Zr5NbPt2 in P-4m2, tetragonal was studied in r²SCAN, where its calculated band gap equals 0.00 eV.
The (110) surface of V2Al3 in P4/m (8.5 Å film) was studied in r²SCAN, where its density of states within about 0.2 eV of the Fermi level equals 0.640 states/eV per atom.
Within HSE, ZrTaV2Ge2 in P4mm, tetragonal is found to have a density of states within about 0.4 eV of the Fermi level of 0.313 states/eV per atom.
The point defect Mn(Ni) (next to 6 Co, 4 Cr and 2 Ni) in Cr2Co3Ni3 in Pmmm, orthorhombic (substituted fraction x = 1/12) was studied in r²SCAN+rVV10, where its density of states within about 0.4 eV of the Fermi level equals 1.173 states/eV per atom, its spin polarisation near the Fermi level equals 24.60 %, its net spin moment of the cell equals 35.19 μB and its largest spin moment on one atom equals 3.004 μB.